compound & case & functional & mean in-plane stiffness (2D Young's modulus) [N/m] \\
\hline
CrOBr & sheet & SevenNet-0 (machine-learned potential) & 90.01 \\
VSe2 & sheet & SevenNet-0 (machine-learned potential) & 32.21 \\
PtS2 & 2D sheet & PBE & 79.85 \\
Bi & sheet & r²SCAN & 26.98 \\
InS & 2D sheet & PBEsol & 27.76 \\
WMoSTe3 & sheet & PET-OMAD-S (machine-learned potential) & 94.18 \\
MoSSe & sheet & PBE & 112.8 \\
In2SeS & 2D sheet & MACE-MPA-0 (machine-learned potential) & 52.99 \\